When Pt$_3$Sn$_4$ [R$\bar{3}$m] is calculated with r²SCAN, the lattice constant a is 4.297 Å and the lattice constant c is 27.91 Å.
We ran r²SCAN on the Cu$_{Ni}$ defect (next to 6 Au, 2 In and 3 Ni) in Ni$_2$AuIn$_2$ [P3m1] (site fraction 1/12) and found that its lattice constant a is 4.313 Å, its lattice constant c is 10.55 Å, its mean distance from the doped site to its 11 nearest neighbours is 2.722 Å and its change in volume per atom is 0.371 %.